Calculated properties

Formula; Case; Method; Remark; Result
alpha-aluminium oxide; Al self-interstitial, spin-1/2 center with charge -2 and roughly C3 symmetry; r2SCAN on HSE06 geometries; the state is in doubt; "combined contribution of all aluminum atoms to the net spin magnetisation 0.67 electrons; combined contribution of all oxygen atoms to the net spin magnetisation 0.33 electrons"
AlN (aluminium nitride); N monovacancy, q = -2, S = 1/2, approximate Cs symmetry; PBEsol on HSE06 geometries; -; "combined contribution of all aluminum atoms to the net spin magnetisation 0.71 electrons; combined contribution of all nitrogen atoms to the net spin magnetisation 0.29 electrons"